[BEEF-vdW on rev-vdW-DF2 geometries] Ta-terminated (0001) face of θ-TaN, ordered monolayer of the phosphonic acid C6H7O3P (R-PO(OH)2 → RPO3H* + ½ H2, R = phenyl), grafting density 4.48 molecules/nm², 2 per simulation cell (remark: this kind of calculation missed its lab check; such changes were mostly too negative; a packing with broken molecules is lower, so the layer may not last): change in work function after coating (Δφ) = -3.17 eV
[LAK on r2SCAN geometries] In-Zn-O in the amorphous phase (In:Zn at. ratio 1:5), Zn atom (bonded to 4 O; 2.29 Å from the defect) at an O vacancy holding two H (charge 0; as two H on metals; the missing O was bonded to 4 Zn; nearest metals Zn at 1.9 Å, Zn at 1.9 Å, Zn at 2.3 Å, Zn at 2.4 Å and Zn at 3.1 Å) (remark: such values missed their lab check; a learned potential made the glass; the sign means little, as η is near 1): ⁶⁷Zn C_Q = -26.1 MHz
[rev-vdW-DF2//r2SCAN+rVV10] a-Si2N2O slab carrying 1.7 NH2, 3.4 OH and 3.4 NH per nm² of surface, etch step (*N)(*O)2Si(NH2) + HF(g) + HF(g) → (*N)(*O)SiF(NH2) + *OH + HF(g) (HF breaking the Si-O back bond, with a second HF as the proton's relay), Si site with initial bond lengths Si-O 1.63, 1.64 Å and Si-N 1.71, 1.72 Å, breaking the 1.63 Å bond, 1.18 nm² cell (remark: not checked against measurements; one patch of a glass that a learned potential made; one site of one small amorphous model; the surface is metastable, as it has a lower form): co-adsorption energy of the two reactant molecules (negative if bound) = -1.72 eV, net energy change from separated reactants to separated products at the best site located = -0.49 eV
[DLPNO-CCSD(T)/CBS//B3LYP-D4 plus ωB97M-V/SMD solvation] oxidation of the Si–Ge bond in the SiGe cluster model SiH2(GeH3)-GeH3 by HO2⁻ in water, no further explicit waters, etchant at 1 mol/L, an alternative to the lowest path found, multistep oxidation (remark: this method missed its lab check; rough, as a constrained structure stands in for a saddle; with so few waters the barrier may be far off; ωB97M-V's barriers for Ge and SiGe are far above those from measured etch rates): Gibbs free energy of activation ΔG‡ at 25 °C for the greatest climb from the reactants or any previously reached minimum = 37.8 kJ/mol
[r2SCAN meta-GGA] BN (boron nitride) [F-43m], H–H defect pair (H_i–H_i), charge 0, C3v symmetry, atom: the defect's H nearest to N, with 1 N and 1 B as neighbours: N–H–B bond angle = 178 deg, H···A distance (A = nearest acceptor faced by N–H, here N) = 2.03 Å, donor–acceptor distance d(N···N) for the closest acceptor faced by N–H = 2.8 Å, ∠N–H···N (nearest acceptor faced by N–H) = 133 deg
[RPBE at r2SCAN's lattice] AlN (aluminum nitride), vacancy–B defect pair (V_N–B_Al), charge +2, Cs symmetry, local vibrational mode: the highest of 2: harmonic frequency ω = 975 cm^-1
[HSE06 hybrid DFT] tetragonal hafnia, Ba substitutional on Hf (remark: the carriers may be the host's own; the host's gap may be too narrow): (0/2−) thermodynamic transition level above the valence band edge = 1.75 eV, (0/2−) thermodynamic transition level below the conduction band edge = 4.59 eV
[r2SCAN meta-GGA] alpha-aluminum oxide, Te substitutional on O, overall spin moment 1 μB when the defect charge is +3, 0 μB when it is +2, metastable arrangement when it is +2 (remark: one charge is never the lowest (negative U); such barriers missed their lab check, and real ones can be far lower): Marcus barrier height for electron trapping at the defect with charge +3 = 1.41 eV, ΔEb for hole capture, q = +2 (classical, from potential energy curves along the configuration coordinate) = 0.38 eV, Marcus barrier for hole capture in charge state +2 = 0.31 eV
[r2SCAN+rVV10] amorphous SiO2 of ordinary density, built by bond switching, one HF molecule, at one cell's lowest site, centred 2.63 Å from the nearest atom of the undisturbed glass, closest contact H to O 1.70 Å, at rest (remark: the glass is a bond-switching model): q_Bader(molecule) = -0.04 e, molecular bond distance d_mol = 0.951 Å, maximum displacement magnitude among the glass matrix atoms = 0.05 Å, strain energy E_strain of the host glass = 0.05 eV
[r2SCAN meta-GGA] low-density amorphous InGaZnO4 (5.53 g/cm³), H that isn't a hydroxyl's at an O vacancy holding one H (charge 0; with one electron trapped on metals) (remark: not checked against measurements; a learned potential made the glass; such forms are almost never the stable ones; most sites may ionize in a larger cell; some sites aren't minima in HSE06): A_iso(¹H) (avg. of 26 sites) = 68 MHz, lowest ¹H A_iso among 26 sites = 5.0 MHz, highest isotropic hyperfine constant a_iso of ¹H across 26 sites = 220 MHz, 1σ dispersion in the isotropic part of the ¹H hyperfine tensor over 26 sites = 61 MHz
[HSE06 hybrid DFT] interstitial carbon near the interface of nitridated SiO2 on 4H-polytype SiC(11-20), 7.3 Å from interface 2 inside 4H-SiC, 1 C + 2 Si bonds in charge state +2, 1 C + 3 Si in charge state -2 (remark: one site in one model; this method missed its lab check): C-13 Fermi contact hyperfine constant A_iso of the most spin-polarized atom, charge state -1 = 31.4 MHz
[r2SCAN meta-GGA] Y interstitial in a-SiBCN with 8% H, charge: +1, configurational average over supercells (remark: not checked against measurements; the glass is a bond-switching model; the guest binds to a flaw of the glass in some cells; may be too low, as a lower state was found; a lower path may be missing): barrier for 10 Å migration out of its deepest site = 4.03 eV
[harmonic transition-state theory on RPBE//rev-vdW-DF2] the reaction Hf(CH3OH)(MeCp)2N* → Hf(MeCp)2N* + CH3OH* on Hf/N-terminated HfN(100) (remark: an adsorbate's ring lies on the surface, and has nearly left its metal): log10(k_rev/s⁻¹) at 300 °C, per site at unit coverages = 7.2
[r2SCAN with a full core hole] In-Ga-O in the amorphous phase (In:Ga at. ratio 1:5), O atom (neighbours Ga at 1.85 Å (which has 4 O), Ga at 1.88 Å (4 O), Ga at 1.97 Å (4 O); 2.48 Å from the defect) at an O vacancy (charge +2; the missing O was bonded to 4 Ga; nearest metals Ga at 2.1 Å, Ga at 2.3 Å, Ga at 2.4 Å, Ga at 2.7 Å and Ga at 3.1 Å) (remark: such values missed their lab check; a learned potential made the glass; includes a lasting rearrangement of the glass): ΔE_onset (O K-edge XAS, relative to the same atom without the defect) = -0.11 eV, O K-edge XAS centroid shift vs. the same atom in the defect-free structure = -0.28 eV
[ωB97X-D3(BJ)] prereaction complex for gas-phase formation of Ta(CH3O)2Br3 and HBr from Ta(CH3O)Br4 and CH3OH by protonolysis, in the singlet electronic state: molar entropy at 298 K and 1 bar referenced to the isolated reactants = -162.1 J/(mol K), Σq_Hirshfeld (atoms of reactant 1) = -0.21 e
[r2SCAN on r2SCAN+rVV10 geometries] Ge(100)-p(2×2) (clean, buckled dimers), surface Ge atom (bonded to 2 Ge, and to O of the adsorbate; 0.2 Å above the adsorbate-free surface's top heavy atom) beside adsorbed atomic O, areal coverage of 0.78 per square nanometer (remark: a bond of the surface opens): atoms-in-molecules (AIM) charge on Ge in the ground state = 0.68 e, Q_Bader of Ge (final state, incl. core-hole charge) = 0.64 e
[transition-state theory on PBEsol] isolated Sn adatom on Pd(100) (remark: the same calculation in r2SCAN+rVV10 missed its lab check on barriers): site-to-site jump frequency per path along the easiest direction at 25 °C = 0.0010 s⁻¹, site-to-site jump frequency per path along the easiest direction at 100 °C = 1.3 s⁻¹, site-to-site jump frequency per path along the easiest direction at 250 °C = 4600 s⁻¹, site-to-site jump frequency per path along the easiest direction at 400 °C = 430000 s⁻¹
[LC-ωPBE-D3(BJ)/SMD//B3LYP-D4 with no outer waters] reaction [Rh(H2O)6]³⁺ + C3H3N2⁻ ⇌ [Rh(C3H4N2)(OH)(H2O)4]²⁺ + H2O in aqueous solution, ligand, in any protonation state: pyrazole (remark: the same calculation in ωB97M-V/SMD missed its lab check; the method's mean absolute error on like measurements is 10.4 log units): log₁₀ K_bind (25 °C) = 37.0
[PBEsol on rescaled r2SCAN geometries] ZrSi2 (zirconium disilicide) [Cmcm], interstitial O atom, p(O2) = 1 bar, compound formation neglected (remark: not checked against measurements; beyond the dilute limit, so only a formal value): base-10 logarithm of the solid solubility of oxygen at 100 °C in atoms per matrix atom = 10.3, base-10 logarithm of the solid solubility of oxygen at 400 °C in atoms per matrix atom = 3.6, base-10 logarithm of the solid solubility of oxygen at 800 °C in atoms per matrix atom = 0.5
[ωB97X-D3(BJ)] transition state of the gas-phase silylation Ti(CH3)2Cp2 + SiH4 → Ti(SiH3)(CH3)2Cp + CpH, on the singlet potential energy surface: imaginary frequency magnitude = 127 cm^-1, length of the additional Ti-H bond between the two reactants = 1.98 Å, MBO(Ti–H) for the additional bond between reactants 1 and 2 = 0.17, length of the additional C-Si bond between the two reactants = 2.57 Å, MBO(C–Si) for the additional bond between reactants 1 and 2 = 0.14, Σq_Hirshfeld (atoms of reactant 1) = 0.07 e
[r2SCAN meta-GGA] amorphous Ga-Zn oxide (Ga:Zn = 1:2), Zn atom (bonded to 4 O; 2.45 Å from the defect) at interstitial H (charge -1; as a hydroxyl; nearest metals Zn at 2.4 Å, Zn at 2.4 Å, Zn at 2.4 Å, Zn at 2.7 Å and Ga at 2.9 Å) (remark: not checked against measurements; a learned potential made the glass; it may ionize in a larger cell; metals trap two of the electrons, and in HSE06 such forms are almost never as stable as charge +1; includes a lasting rearrangement of the glass; without the cell's charged background, about 0.2 eV higher per unit of positive charge; with the core hole its sign may differ): initial-state Zn 1s core-level binding energy shift relative to the Zn average in the defect-free film = 0.00 eV, ΔEB(Zn 1s, initial state) with respect to the same site in the defect-free cell = 0.03 eV
[r2SCAN meta-GGA] amorphous multicomponent oxide with In, Ga and Zn cations in a mole ratio of 3:2:1, O atom (bonded to 2 In and 1 Zn at 1.93 to 2.14 Å), pristine, quenched model 8 (remark: such values missed their lab check; a learned potential made the glass): ¹⁷O quadrupolar coupling constant C_Q = 3.91 MHz, EFG asymmetry parameter η = 0.69
[r2SCAN meta-GGA] ZrN [Fm-3m], under a constant hydrostatic pressure of 8 GPa, in tension along [111], other stresses relaxed, stress and strain counted from the hydrostatic state (remark: not checked against measurements; in r2SCAN an instability sets in before the peak): ideal tensile strength σ_ideal at the first Cauchy stress maximum = 105.0 GPa, engineering tensile strain at peak stress = 42.5 %
[r2SCAN+rVV10 on r2SCAN geometries] (110)-oriented molybdenum with 1.2 × 10¹⁴ chlorine atoms/cm² added to its bare surface, recoil ejection of Cl from the surface, momentum imparted along the outward normal to the topmost atom, Cl, held to the surface by 3 Cl-Mo bonds, 0.84 nm² surface cell at 0 K (remark: the same calculation in r2SCAN missed its lab check on differences between elements' cohesive energies): E_removal (neutral Cl to infinite separation, unrelaxed) = 4.59 eV
[ωB97M-V/SMD//B3LYP-D4 with no outer waters] aqueous conversion of [Mn(C3H3O4)(H2O)4]⁺ (octahedral, sextet, ligand bound by 2 carboxyl O, protonated at carboxyl O) to [Mn(C3H3O4)(H2O)5]⁺ (octahedral, sextet, ligand bound by 1 carboxyl O, protonated at carboxyl O), balanced by liquid water; ligand, in any protonation state: malonate (remark: not checked against measurements): standard Gibbs energy change (ΔG°, 25 °C) = 2.5 kJ/mol
[LDA on r2SCAN+rVV10 geometries] isolated ZnO(0001) slab of 7 cation planes built from the P6_3mc wurtzite phase, 2×2 cell, with 2 × (OH⁻ added on the positive face and H⁺ added on the negative face), doped with 2 N for O and 1 O vacancy per 36 Å² cell, dopants in the outermost cation layer at the polarization's positive face (remark: not checked against measurements): energy of solution of nitrogen from NH3, releasing H2O = 1.020 eV per N
[B2GP-PLYP-D3(BJ)//ωB97X-D3(BJ)] gas-phase ion-pair formation e⁻ + SeCl(NMe2) → SeCl⁻ + NMe2⁺ (rearranged) + e⁻ (remark: not checked against measurements): Eth (thermochemical, 0 K) = 5.72 eV
[HSE06 hybrid DFT] interstitial O near the interface of SiO2 on Si(110), 3.2 Å into the amorphous SiO2 from interface 1, bonded to 2 Si at charge 0, bonded to 1 H + 1 Si at charge -2, Fermi level at the VBM of Si, against O2 molecules (remark: one site in one model; its rebonding leaves an atom further out short of a bond; not checked against measurements): defect formation energy in charge state -1 = -0.33 eV
[RPBE//r2SCAN+rVV10] otherwise clean InP(111)A-2x2, reaction H2(g) + Cl* → H* + HCl(g) (exchange with a surface group; the molecule's H atom bonds to the surface group's Cl atom, and the rest of the molecule stays on the surface) at a surface In atom, with an H-terminated P neighbour, 1.80 nm² supercell (remark: not checked against measurements; that state lies past the path's highest saddle): adsorption energy of the reactant before it reacts (negative values mean binding) = 0.02 eV
[r2SCAN meta-GGA] amorphous In-Zn oxide (In:Zn = 1:3), Zn atom (bonded to 4 O; to 5 O without the defect; 2.66 Å from the defect) at an O vacancy with one H 3.4 Å away (charge -1; as H on metal; the missing O was bonded to 3 In and 1 Zn; the metals nearest to the vacant site are In at 1.7 Å, Zn at 2.0 Å, Zn at 2.2 Å, Zn at 2.7 Å and Zn at 3.0 Å) (remark: such values missed their lab check; a learned potential made the glass; it may ionize in a larger cell; metals trap two of the electrons, and in HSE06 such forms are almost never as stable as charge +1): ⁶⁷Zn C_Q = 14.6 MHz, EFG asymmetry parameter η = 0.49
[DFT (PBEsol)] β-Si3N4(0001) (NH2: 6.0 nm⁻², NH: 6.0 nm⁻²), band of the antisymmetric Si-Cl stretch of Cl bonded to Si (one mode per cell) at the reacting site after the step N-H* + SiHCl3 → N-SiHCl2* + HCl, 1.5 nm² surface cell (remark: not checked against measurements; the product may have lower forms; less sure, as it couples to atoms that were held; rough, from few k-points): IIR per cell (in-plane, x + y) = 11 km/mol
[r2SCAN meta-GGA] Ag (elemental silver) [Fm-3m], Sb diffusion by exchange with a vacancy, on the Ag sublattice, in a pair with one Ag vacancy (remark: this method missed its lab check on differences between solutes): activation energy of diffusion with equilibrium vacancies = 1.28 eV, Ea for diffusion at constant cv = 0.44 eV